Simulation summary

Task: estimate the LDA on r2SCAN+rVV10 geometries result for the 6-cation-layer rutile (P42/mnm) TiO₂(110) slab in vacuum (2×1 cell, bare faces, 1 magnesium in place of titanium and 1 oxygen vacancy per 38 Å² cell, dopants in the middle layers) (remark: not checked against measurements).
Answer: solution energy (taking up rock-salt MgO and giving off rutile TiO2) 1.472 eV per Mg and absolute change in vacuum-level offset upon doping 0.33 eV

Task: estimate the r2SCAN on r2SCAN+rVV10 geometries result for a free-standing α-Al₂O₃(0001) slab (corundum, R-3c) with 7 cation layers (indexing cell 4.8 × 4.8 × 13.0 Å, 2×2 surface supercell, bare faces, 2 Mg-for-Al and 1 O vacancy per 78 Å² cell, centrally placed dopants) (remark: not checked against measurements).
Answer: solution energy (taking up rock-salt MgO and giving off corundum) 1.592 eV per Mg and absolute change in vacuum-level offset upon doping 0.00 eV

Task: estimate the one-shot HSE06 on r2SCAN+rVV10 orbitals and geometries result for an unsupported (001) nanosheet comprising 6 cationic layers of orthorhombic Pca21-Hf₀.₅Zr₀.₅O₂ (polar c axis, alternate Hf and Zr layers, 1 × 2 in-plane cell, OH⁻/H⁺ passivation (2 of each, OH⁻ on the positive face, H⁺ on the negative face), 1 Mg-for-Hf substitution and 1 O vacancy per 53 Å² cell, dopants in the outermost cation plane at the positive face) (remark: not checked against measurements).
Answer: Mg solution energy with rocksalt MgO as source and monoclinic HfO₂ as sink 0.179 eV per Mg

Q: What does LDA on r2SCAN+rVV10 geometries give for a wurtzite ZnO (0001) slab model (space group P63mc, 7 cation layers, no substrate) (2×2 lateral cell, 2 adsorbed OH⁻ on the positive polar face and 2 H⁺ on the negative one, 1 Mg on Zn sites per 36 Å² in the central layers of the film) (remark: not checked against measurements)?
A: The solution energy (taking up rock-salt MgO and giving off wurtzite ZnO) is 0.259 eV per Mg.